Calculated properties

With r2SCAN on r2SCAN+rVV10 geometries, we obtain for an Al atom (in C2H6Al; bonded to 2 C, and to 2 O of the surface) of the adsorbed product of the step O-SiMe3* + AlMe3 → O-AlMe2* + SiMe4 (earlier: SiMe3(NMe2) binds at O-H and loses NMe2 as HNMe2) on hydroxyl-terminated α-Al₂O₃(0001) at a bridging OH coverage of 15.3 nm⁻² (at a coverage of 0.73/nm²) (remark: the product may have lower forms) an Al Bader charge (ground state) of 2.38 e, a final-state partial charge on Al from Bader analysis, including the charge of the core hole of 2.58 e and an adsorbate's uptake of Bader electrons in response to core ionisation (overstates the charge transfer) of 0.27.